First-principles data

4H-silicon carbide, vanadium-on-silicon substitution paired with a fluorine-on-carbon substitution, 4H polytype, charge -1, spin 3/2, on the hexagonal site of Si and the quasi-cubic site of C, about Cs symmetry, nucleus: C with 3 Si at 1.84 Å and 1 V at 2.04 Å, 2.04 Å from the atom with the most spin / HSE06 / A_iso(¹³C) -9.94 MHz / b(¹³C) (where A∥ = a + 2b) -0.44 MHz / net spin within the atom's Voronoi cell -0.001 electrons / l = 0 projected spin population in the atom's PAW sphere -0.005 electrons / PAW-sphere p spin population of the atom -0.023 electrons
diamond (carbon), C_i-Ge_C complex, charge -1, spin 1/2, about Cs symmetry, nucleus: C with 4 C at 1.50 to 1.56 Å, 2.17 Å from the atom with the most spin, mean of 2 alike / PBEsol on HSE06 geometries / A_iso(¹³C) 40.9 MHz / b(¹³C) (where A∥ = a + 2b) 3.54 MHz / net spin within the atom's Voronoi cell 0.034 electrons